Simulation summary

[HSE06] Hf3Ta2TiN6 (P3m1) (remark: doubtful: it includes the strain energy of another functional's geometry): ΔEf = -1.61 eV per atom
[r2SCAN] monoclinic TaTiPt₁₀ (C2/m): calculated density = 19.58 g/cm³, mean nearest-neighbour (NN) spacing = 2.726 Å, lattice parameter a = 7.829 Å, lattice parameter b = 8.001 Å, lattice parameter c = 6.217 Å, lattice angle β of the conventional cell = 108.3 °
[HSE06] Cs2IrCl2Br4 (I4/mmm) (remark: doubtful: it includes the strain energy of another functional's geometry): ΔEf = -1.22 eV per atom
[HSE06] rhombohedral Co₃AgCu₂Au₂ (R3m): near-Fermi-level density of states (DOS, window half-width ≈ 0.2 eV) = 0.289 states/eV per atom, spin polarisation near the Fermi level = -18.39 %, maximum site-projected spin moment = 2.099 μ_B
[HSE06@PBE] wurtzite CdS (P63mc), +2% biaxial strain in the (10-10) plane: calculated Eg = 1.96 eV; vs lab value: unstrained CdS (P63mc): band gap = 2.41 eV
[r2SCAN+D3(BJ)] bromoform (CHBr₃) (P6₃), at 2 GPa: calculated Eg = 3.76 eV
[EAM (force field)] face-centered cubic Ag, +1.5% biaxial strain in the (110) plane, other dimensions held: strain energy Es = 5.459 meV atom⁻¹, average in-plane stress (σxx + σyy)/2 (tensile > 0) = 3.274 GPa
[r2SCAN+D3(BJ)] monoclinic Sr₂CdGeN (P2₁/m), -1% biaxial strain in the (001) plane: near-Fermi-level density of states (DOS, window half-width ≈ 0.2 eV) = 0.432 states/eV per atom, strain energy Es = 1.700 meV atom⁻¹, average in-plane stress (σxx + σyy)/2 (tensile > 0) = -1.086 GPa
[r2SCAN] TiTaRu2Ga4 (P4mm): near-Fermi-level density of states (DOS, window half-width ≈ 0.2 eV) = 0.641 states/eV per atom
[EAM (force field)] trigonal TaWCo₄ (P-3m1): bulk elastic modulus = 207 GPa
[LDA] Ni3PdInBi (P-6m2): ΔEf = 0.04 eV per atom
[r2SCAN] tetragonal HfTiZr₄Sn₄ (P4/m): calculated density = 7.968 g/cm³, mean nearest-neighbour (NN) spacing = 2.880 Å, lattice parameter a = 7.512 Å, average of the 9 shortest interatomic distances from the Sn site = 2.952 Å
[LDA] orthorhombic InBi₃Se₂Te₄ (Imm2): near-Fermi-level density of states (DOS, window half-width ≈ 0.2 eV) = 0.537 states/eV per atom
[LDA] cubic NaAg₂AlF₆ (Fm-3m), at 3 GPa: calculated min. direct gap = 2.346 eV
[vdW-DF-C09] tetragonal Cd₂ScPd₃ (P4/mmm): near-Fermi-level density of states (DOS, window half-width ≈ 0.2 eV) = 0.372 states/eV per atom
[EAM (force field)] trigonal CoCu (P-3m1): elastic tensor component C44 = 47.39 GPa, νH = 0.327, isotropic aggregate VP = 4.988 km s⁻¹, isotropic aggregate VS = 2.528 km s⁻¹, Debye temperature derived from elastic moduli = 373.9 K
[PBEsol] cubic VN, at 16 GPa: near-Fermi-level density of states (DOS, window half-width ≈ 0.2 eV) = 0.741 states/eV per atom, average electron speed at the Fermi level = 4.847 10⁵ m/s
[OFR2] monoclinic Co₂PdNi₃ (P2/m): near-Fermi-level density of states (DOS, window half-width ≈ 0.2 eV) = 1.020 states/eV per atom, spin polarisation near the Fermi level = -70.28 %, maximum site-projected spin moment = 1.828 μ_B
[PBEsol+SOC] tetragonal NpRh₂Si₂ (I4/mmm): near-Fermi-level density of states (DOS, window half-width ≈ 0.2 eV) = 1.447 states/eV per atom, maximum site-projected spin moment = 3.056 μ_B, max. abs. orbital moment on a single atom = 3.174 μ_B
[LDA] rhombohedral Al₄B₃P₃As₄ (R3m): calculated Eg = 0.45 eV
[PET-OMat-S (machine-learned potential)] tetragonal CoNi₃ (I4/mmm): bulk elastic modulus = 192 GPa
[rev-vdW-DF2] trigonal Hf₂Pt₂S₃Se₅ (P3m1), -2% uniaxial strain along [1-100]: strain energy Es = 3.485 meV atom⁻¹, σ_uniaxial (tensile > 0) = -2.442 GPa
[PBEsol] Al7P2AsSb4 (R3m): average volume per atom = 25.7 Å3/atom
[r2SCAN] tetragonal Ba₄AsTe₂I (I4/mmm): Debye temperature derived from elastic moduli = 174.6 K
[PBEsol] tetragonal RhIn₃ (P4₂/mnm), at 2 GPa: near-Fermi-level density of states (DOS, window half-width ≈ 0.4 eV) = 0.291 states/eV per atom
[PBEsol+DMFT] monoclinic Fe₂Pt₃Ni₂ (Cm), -3% biaxial strain in the (010) plane, other dimensions held: largest screened d-shell local moment in the paramagnetic phase = 2.428 μ_B, largest unscreened (instantaneous) d-shell local moment = 2.701 μ_B
[HSE06] high-temperature hexagonal BaAl₂O₄, -1.2% biaxial strain in the (0001) plane: lattice parameter a = 5.147 Å, lattice parameter c = 8.935 Å, calculated density = 4.137 g/cm³, mean nearest-neighbour (NN) spacing = 1.905 Å, shortest bond length from Al to its first coordination sphere = 1.744 Å, longest Al bond length in the first coordination shell = 1.744 Å; vs lab value: unstrained BaAl2O4 (P63): density = 3.99 g/cm³; unstrained BaAl2O4 (P6322): a = 5.224, c = 8.795 Å
[PBEsol] tetragonal MnCoZn₂ (I4/mmm), at 3 GPa: average volume per atom = 12.0 Å3/atom
[GFN1-xTB (tight binding)] TiO (Fm-3m): calculated Eg = 0.00 eV
[PET-MAD-S 1.6+D3(BJ) (machine-learned potential)] triclinic C₆H₂₂Br₄N₂Sn (P-1), at 2 GPa (remark: without LO-TO splitting): highest Γ-point phonon frequency = 3208 1/cm
[PBEsol] HgPbSSe (P2/m) (remark: doubtful: the cell's symmetry or starting geometry may have kept it from a lower structure): calculated density = 6.398 g/cm³, mean nearest-neighbour (NN) spacing = 2.523 Å
[PBEsol] YRhH6 (R-3m), -1% uniaxial strain along [0001]: strain energy Es = 0.269 meV atom⁻¹, σ_uniaxial (tensile > 0) = -1.101 GPa